{"formula": "rocksalt MgO", "case": "antimony dopant on a magnesium site, in the q = -1 charge state", "xc": "DFT (PBEsol)", "Sb-O bond length (3 nearest O atoms) [Å]": 2.20, "spring constant along the Sb–O axis for each of the 3 nearest O atoms [eV/Å²]": 6.0, "distance from Sb to each of its 4th through 6th closest O neighbors [Å]": 2.53, "bond-stretching force constant k between Sb and its 4th through 6th closest O atoms [eV/Å²]": 2.1}
{"formula": "amorphous phase of TiSi2O6", "case": "reaction Ti-O + NH3 → Ti-NH2 + H-O of one molecule with one Ti-O bond, single site chosen for low TS energy, bond length: 1.82 Å, attacked Ti coordination: 6 O, leaving O coordination: 1 Si + 1 Ti, bond angle at that O: 140°", "xc": "PBE0-D3(BJ) on r²SCAN+rVV10 geometries", "remark": "barely checked against measurements; a learned potential made the glass; other bonds change too; probably about 0.2 eV too low, to judge by coupled cluster on molecules; the search is unsure in glasses with a metal; includes the molecule's move from another atom, where it may react more easily; the attacked bond doesn't fully break", "transition-state energy above the molecule's lowest state beside the bond [eV]": 1.16}
{"formula": "monoclinic ZrO2", "case": "complex formed by a titanium dopant on a zirconium site and a nitrogen dopant on an oxygen site, charge 0, spin 1/2, on the O site with 3 Zr at a mean 2.09 Å, about C1 symmetry, nucleus: N with 1 Ti at 1.96 Å and 2 Zr at 2.18 to 2.24 Å, part of the defect and with the most spin", "xc": "hybrid DFT (HSE06)", "remark": "this charge is never the stable one", "¹⁴N Fermi contact hyperfine constant [MHz]": 18.6, "axial part b of the ¹⁴N hyperfine interaction (A∥ = a_iso + 2b) [MHz]": 36.1, "e²Qq/h (¹⁴N) [MHz]": 6.02, "EFG asymmetry parameter η": 0.16, "Voronoi spin population of the atom [electrons]": 0.857, "Ns↑ − Ns↓ in the atom's PAW sphere [electrons]": 0.017}
{"formula": "bare h-La2O3(0001)", "case": "surface O atom (bonded to 4 La; 0.8 Å below the adsorbate-free surface's top heavy atom) beside reacted XeF2 (split into Xe (on La) and 2 × F (on La)), coverage 0.83 × 10¹⁴ cm⁻²", "xc": "PBEsol ΔSCF on r²SCAN+rVV10 geometries", "remark": "its lab check passed, but had no case like this; the substrate's O line converged slowly; other products may be lower; a little less sure, as it converged slowly", "O 1s CLS relative to the substrate component [eV]": 0.13}
{"formula": "Ni2Al3", "sg": "P-3m1", "case": "vacancy-mediated migration of beryllium, replacing aluminum, with an aluminum-site vacancy as its partner", "xc": "DFT (r2SCAN)", "remark": "not checked against measurements; an upper bound; activation energies built on it missed their lab check", "barrier to migration parallel to the (001) plane [eV]": 1.05, "upper-bound activation energy for migration in three dimensions [eV]": 1.19, "peak energy of the highest impurity–vacancy exchange step, measured from the most strongly bound impurity–vacancy pair [eV]": 0.99}
{"formula": "Pt2Al3", "sg": "P-3m1", "case": "freestanding 1.06-nm-thick (01-12)-oriented thin film, at 300 K, for charge transport in the [01-1-1] direction in a slab of 15 atomic planes", "xc": "RPBE on rescaled r²SCAN geometries", "remark": "not checked against measurements", "Sharvin conductance per unit width with EF shifted by -0.2 eV [G₀/nm]": 5.22, "Sharvin conductance per unit width with EF shifted by -0.1 eV [G₀/nm]": 3.60, "Sharvin conductance per unit width with EF shifted by +0.1 eV [G₀/nm]": 3.75, "Sharvin conductance per unit width with EF shifted by +0.2 eV [G₀/nm]": 3.62}
{"formula": "bare Co(0001) slab", "case": "C atom (bonded to 3 C and Pt) of intact adsorbed Pt(MeCp)Me3, coverage 1.19 × 10¹⁴ cm⁻²", "xc": "RPBE ΔSCF on r²SCAN+rVV10 geometries", "remark": "not checked against measurements; at best metastable, as a reacted form is lower", "core-level C 1s binding-energy shift (relative to C bonded to 3 C and Pt in gaseous Pt(MeCp)Me3, after adding the adsorbate-free surface's work function) [eV]": -0.58}
{"formula": "wurtzite GaN", "sg": "P63mc", "case": "Al on Ga's site next to F on N's site, charge +1, spin 1/2, about Cs symmetry, nucleus: N with 4 Ga at 1.94 Å, 1.94 Å from the atom with the most spin", "xc": "r²SCAN on HSE06 geometries", "remark": "this charge is never the stable one", "e²Qq/h (¹⁴N) [MHz]": -0.12, "Voronoi spin population of the atom [electrons]": 0.081}